Simulation summary

## PbSiGe₂ (R3m, rhombohedral)
LDA+SOC results
DOS near E_F (about ±0.2 eV): 0.140 states/eV per atom

## RuNiGe₂ (P2₁, monoclinic), (010) biaxial strain, ε = +1.5%
PBE results
remark: doubtful
DOS near E_F (about ±0.2 eV): 0.220 states/eV per atom

## ZnHgSSe (P3m1, trigonal)
r2SCAN results
a-axis lattice constant: 4.087 Å
c lattice constant: 6.739 Å
density: 6.422 g/cm^3
mean NN distance: 2.422 Å
shortest Hg–neighbor distance in the first coordination shell: 2.559 Å
longest Hg–X distance (X = first-shell neighbor): 2.643 Å

## Ni₂BiPO₆ (Cmcm, orthorhombic)
r2SCAN results
total magnetic moment per atom: 0.0 μB per atom

## ScGaAl₂N₄ (P3m1, trigonal)
LDA results
heat of formation: -1.5 eV/atom

## ReO3-type tungsten trioxide, -1.6% [001] uniaxial strain
PBEsol results
lowest optical phonon frequency at Γ (imaginary shown as negative): -294.0 cm⁻¹

## Co2FeAl (Fm-3m)
SevenNet-0 (machine-learned potential) results
bulk modulus K: 185 GPa

## In₃AlN₂Sb₂ (Pmm2, orthorhombic)
PBEsol results
heat of formation: 0.0 eV/atom